Task: estimate the r2SCAN+rVV10 result for Ti4Hg2N in Fd-3m.
Answer: theoretical density 9.30 g cm⁻³, E_compound − E_competing phases 210 meV per atom, E_coh 4.27 eV atom⁻¹ and DOS at E_F 0.62 per eV per atom